compound & space group & system & method & remark & result \\
\hline
RuSbS & P21/c & - & PBE & - & hole conductivity effective mass (directional harmonic mean) 0.598 m_0 \\
Na6SnWO8 & P2 & - & r2SCAN & doubtful & hole conductivity effective mass (directional harmonic mean) 2.738 m_0 \\
ScTaO4 & P-4m2 & - & MS2 & - & hole conductivity effective mass (directional harmonic mean) 1.254 m_0 \\
GeHf2N4 & P21/m, No. 11 & - & mBJ & doubtful & hole conductivity effective mass (directional harmonic mean) 1.495 m_0 \\
WSSe & - & sheet, +3% uniaxial strain in its plane, at right angles to a shortest lattice vector & RPBE & - & hole conductivity effective mass (directional harmonic mean) 0.411 m_0 \\
BaZnCO3F2 & P63/m, No. 176 & (10-10)-plane biaxial strain: -3% & PBEsol & doubtful & hole conductivity effective mass (directional harmonic mean) 4.902 m_0 \\
Sr2OCl2 & Cmmm, No. 65 & - & GLLB-SC & doubtful & hole conductivity effective mass (directional harmonic mean) 2.867 m_0 \\
CuPt-ordered GaP0.5As0.5 & R3m, No. 160 & (0001)-plane biaxial strain: +2.25% & GLLB-SC & - & hole conductivity effective mass (directional harmonic mean) 0.157 m_0 \\
InB2P3 & R3 & +2% biaxial strain in the (11-20) plane & PBE+D3 & - & hole conductivity effective mass (directional harmonic mean) 0.369 m_0 \\
sodium lanthanum oxide & R-3m, No. 166 & - & PBE & - & hole conductivity effective mass (directional harmonic mean) 1.210 m_0 \\
Al2Zr2O7 & C2/m & at 4 GPa & r2SCAN & - & hole conductivity effective mass (directional harmonic mean) 1.619 m_0 \\
In3GaAl2N6 & Cm, No. 8 & (001)-plane biaxial strain: +2.4% & rev-vdW-DF2 & - & hole conductivity effective mass (directional harmonic mean) 0.360 m_0 \\
CsAu3O2 & P-3m1, No. 164 & same cell size and shape as CsAg3O2 & PBEsol & - & hole conductivity effective mass (directional harmonic mean) 0.458 m_0 \\
In4Al3P3As4 & R3m & - & r2SCAN & - & hole conductivity effective mass (directional harmonic mean) 0.227 m_0 \\
Lu2YAlO6 & I4/m, No. 87 & - & PBEsol & doubtful & hole conductivity effective mass (directional harmonic mean) 1.790 m_0 \\
Li2CuF4 & P21/c & - & PBE+D3(BJ) & - & hole conductivity effective mass (directional harmonic mean) 5.491 m_0; maximum atom-resolved spin moment 0.659 μ_B \\